First-principles data

compound; symmetry; case; theory; result
alpha-Ga2O3; R-3c; +0.75% uniaxial strain along [1-100]; GFN1-xTB (tight binding); "energy relative to the unstrained cell 0.212 meV/atom; uniaxial stress, positive in tension 0.908 GPa"
IrPtNi6Si8; Pm; -2.4% biaxial strain in the (001) plane; PET-OMat-S (machine-learned potential); "energy relative to the unstrained cell 12.86 meV/atom; mean in-plane stress, positive in tension -6.720 GPa"